First-principles data

Bi3BO6 (space group Pnma) by r2SCAN shifted to the HSE06 gap -> refractive index at 589 nm (along a) 2.36, refractive index at 589 nm (along b) 2.44, refractive index at 589 nm (along c) 2.35